Computed values

freestanding ZrO2 membrane with (011) faces and 3 cation layers, derived from the polar oIII polymorph (Pca2_1), polar axis ∥ c, adsorbate-free, P+ and P− faces refer to the as-cut slab by r2SCAN+rVV10 (remark: not checked against measurements; the film left that phase as it relaxed, and what it became depends on the search) => effective coordination number in cation layer 1, counted from the positively polarized surface 4.7, effective coordination number in cation layer 2, counted from the positively polarized surface 5.5, effective coordination number in cation layer 3, counted from the positively polarized surface 4.9
Pbcn HfO2 (100) slab in vacuum (5 cation layers), indices defined for lattice constants 4.9, 5.7, 5.2 Å, nothing adsorbed by r2SCAN+rVV10 (remark: not checked against measurements) => effective coordination number (ECoN) of cation layer 1, counted from the surface (average of the two surfaces) 4.7, effective coordination number (ECoN) of cation layer 2, counted from the surface (average of the two surfaces) 5.9, effective coordination number (ECoN) of cation layer 3, counted from the surface (average of the two surfaces) 5.9
Pbcn Hf0.5Zr0.5O2 (110) slab in vacuum (3 cation layers), Miller indices referred to a 5.0 × 5.7 × 5.2 Å cell, alternating Hf and Zr planes, clean surface by r2SCAN+rVV10 (remark: not checked against measurements) => effective coordination number (ECoN) of cation layer 1, counted from the surface (average of the two surfaces) 5.3, effective coordination number (ECoN) of cation layer 2, counted from the surface (average of the two surfaces) 5.9